First-principles data

W2Mo5 in R-3m | EAM (force field) | C44 138.9 GPa | isotropic Poisson ratio (VRH) 0.304 | longitudinal acoustic velocity (polycrystalline average) 6.095 km s⁻¹ | polycrystalline transverse sound velocity 3.231 km s⁻¹ | Debye temperature from elastic constants 428.7 K
Co2O3 in R-3c | SevenNet-l3i5 (machine-learned potential) | C44 74.53 GPa | highest zone-center phonon frequency of the computed cell 511.2 cm⁻¹ | isotropic Poisson ratio (VRH) 0.440 | longitudinal acoustic velocity (polycrystalline average) 9.182 km s⁻¹ | polycrystalline transverse sound velocity 3.006 km s⁻¹ | Debye temperature from elastic constants 487.5 K